According to HSE06+SOC, n-type conduction in F₆Sn₂Zn (P2₁/c, monoclinic) has a thermopower at room temperature for a doping level of 1e+18 cm⁻³ of -584 uV/K, a thermopower at room temperature for a doping level of 1e+19 cm⁻³ of -388 uV/K, a thermopower at room temperature for a doping level of 1e+20 cm⁻³ of -204 uV/K and a thermopower at room temperature for a doping level of 1e+21 cm⁻³ of -65 uV/K.
According to r²SCAN, B₆GaO₁₂PZn₃ (R3m, rhombohedral) has a longitudinal piezoelectric e constant maximised over direction of 0.20 C/m2, a maximum longitudinal piezoelectric coefficient d_33* of 0.9 pC/N, a max. piezo charge constant d (shear mode) of 1.5 pC/N, an absolute value of the hydrostatic piezoelectric charge coefficient of 0.4 pC/N, an effective g_33 along the optimum direction of 12.2 mV m/N and a maximum thickness-mode electromechanical coupling coefficient k_t² of 0.2 %.